DFT results

| Formula | Symmetry | Method | Remark | ΔH_mix relative to Y3AlO (Pm-3m) and Lu3AlO (Pm-3m) [meV atom⁻¹] |
|---|---|---|---|---|
| tetragonal AlLuY2O | P4/mmm | MACE-MPA-0 (machine-learned potential) | doubtful: the cell and its end members may not have kept one structure | 2.806 |
| Y3Lu3Al2O2 | Fmmm | MACE-MPA-0 (machine-learned potential) | doubtful: the cell and its end members may not have kept one structure | 2.799 |